Crystal	Symmetry	Case	Theory	Remark	Result
Cu₃InO₂	R3̄m, #166	Mn incorporated on the In sublattice, 1 in 4	GGA-PBE	-	a 5.994 Å; c 9.111 Å; average of the 2 shortest interatomic distances from the doping site 1.911 Å; volume change per atom -5.308 %
Bi₂O₄Sr	-	2D sheet	GGA-PBE	-	electron affinity (EA) 1.92 eV
HfO₈TiZr₂	Fmm2, #42	P incorporated on the O sublattice (4-fold site), 1 in 16	r²SCAN	-	a 7.236 Å; b 7.480 Å; c 10.86 Å; mean shortest interatomic distance from the doping site 2.374 Å; volume change per atom 9.099 %
AlGaIrRu	P4mm, #99	(110)-oriented surface, 8.5 Å film	MS2	-	work function 4.91 eV
FeC2N2Te2	C2/m	sheet, 2 layers	HSE	doubtful	computed direct band gap 2.835 eV
CNNbTi	I4̄m2, #119	-	DFT-LDA	-	enthalpy of formation -1.34 eV/atom
B₂Ga₂InP₅	I4̄m2, #119	-	MACE-MPA-0 (machine-learned potential)	-	Voigt–Reuss–Hill shear modulus 36.93 GPa; modulus of elasticity (Hill average) 97.04 GPa; elastic stiffness coefficient c11 136.0 GPa; elastic stiffness coefficient c12 35.93 GPa; elastic stiffness coefficient c13 74.43 GPa; elastic stiffness coefficient c33 161.4 GPa
GeSi	R3̄m, #166	Al incorporated on the Si sublattice, under -1% of biaxial strain in the (0001) plane ({111} on the underlying cubic axes), 12.5% Al	rev-vdW-DF2	-	computed electronic gap between occupied and empty levels 0.000 eV
alpha-GaLiO₂	-	(112̄0)-oriented surface, 8.7 Å film	optB88-vdW	-	IP 6.14 eV
S₆Sn₂Ti	C2/m, #12	-	GLLB-SC	-	average electron effective mass 0.78 m_0
alpha-Ga₂O₃	-	(0001)-oriented surface, 9.0 Å film	SevenNet-l3i5 (machine-learned potential)	-	surface energy γ 0.85 J/m²
AgAl₂NiRu	I4mm, #107	In incorporated on the Ag sublattice, 1 in 5	PET-OMat-S (machine-learned potential)	-	substitution energy E_sub -0.22 eV
HfTa2C3	I4/mmm	(001) surface, 13.5 Å film	r2SCAN+SOC	-	surface energy γ 1.75 J/m²
Hg4Zn2SeS2Te3	Pm	-	GGA-PBEsol	-	mean Se–neighbor distance (4 nearest neighbors) 2.613 Å; mean S–neighbor distance (4 nearest neighbors) 2.515 Å
Ge₃N₈Sn₃	Pm, #6	-	PET-OMat-S (machine-learned potential)	-	largest normal-mode wavenumber at the simulation cell's Brillouin-zone center 826.7 cm^-1
Cl₆Cs₂GaLi	R3̄m, #166	-	PBE+D3(BJ)	doubtful: it includes the strain energy of another functional's geometry	enthalpy of formation -1.81 eV/atom
S	P3121	-	rev-vdW-DF2	-	hole eff. mass (directional harmonic avg.) 0.788 m_0
AlAsGa₂P₂	P3m1, #156	(112̄0)-oriented surface, 9.8 Å film	RPBE	doubtful: it includes the strain energy of another functional's geometry	surface energy γ 0.64 J/m²
Cd₂Mg₂SeTe₃	C2, #5	Bi incorporated on the Cd sublattice, 1 in 8	r²SCAN	-	a 14.33 Å; b 6.417 Å; c 6.411 Å; average of the 4 shortest interatomic distances from the doping site 3.103 Å; volume change per atom 1.524 %
Br₆Cs₂Se	Fm3̄m, #225	-	r²SCAN	-	volume per atom 35.7 A^3/atom
MoSSe	P6₃mc, #186	2D sheet, 4 layers	PBE+D3(BJ)	-	average distance from each atom to its closest neighbor 2.445 Å; height difference Δz between the highest and lowest atoms 21.89 Å; mean interlayer d-spacing 6.216 Å
MoS₂	-	P incorporated on the S sublattice in a sheet, 7.14% P	GGA-PBEsol	-	height difference Δz between the highest and lowest atoms 3.114 Å; average of the 3 shortest interatomic distances from the doping site 2.400 Å; relative change in area per atom 0.858 %
Ge₂PtZr	Pmn2₁, #31	-	PET-MAD-S 1.6 (machine-learned potential)	-	softest optical mode frequency at q = 0 (negative if unstable) 48.26 cm^-1
ZrTiS4	P21212	-	SevenNet-l3i5 (machine-learned potential)	-	Voigt–Reuss–Hill shear modulus 32.69 GPa; modulus of elasticity (Hill average) 85.44 GPa